{"formula": "AuBiS2", "sg": "R-3m", "case": "(0001)-plane biaxial strain: +1.5%", "xc": "DSH", "calculated minimum direct band gap [eV]": 2.541}
{"formula": "Rh3CoGa2", "sg": "P-3m1", "xc": "vdW-DF2", "remark": "doubtful: it includes the strain energy of another functional's geometry", "heat of formation [eV per atom]": -0.16}